At the r²SCAN+rVV10 level, the band of the bend of OH bonded to Hf and Si (mixed with the Si-O stretch of OH bonded to Si; bend of OH bonded to Si; 2 modes per cell) at the reacting site before the step Hf-O-H* + Hf(NMe2)4 → Hf-O-Hf(NMe2)3* + HNMe2 (earlier: HfCl4 binds at O-H and loses Cl as HCl, then H2O replaces the grafted group's Cl with OH, releasing HCl (three times)) on α-cristobalite SiO2(101) surface with 4.9 single silanol groups per nm² (1.6 nm² per periodic cell) shows a share of the named motion in the band of 36 %.